Computed values

We ran GGA-PBEsol on CsK₂AsO₄ (I4̄2m) and found that its formation energy is -1.73 eV/atom. When Ga3AlP3As (Pmm2) is calculated with GGA-PBEsol, the formation energy is -0.41 eV/atom. We ran rVV10 on Mo₂Re₂S₅Te₂Se (Pm) and found that its formation energy is -0.46 eV/atom. When BaPb2S3 (P-3m1) is calculated with MACE-MPA-0 (machine-learned potential), the formation energy is -1.03 eV/atom.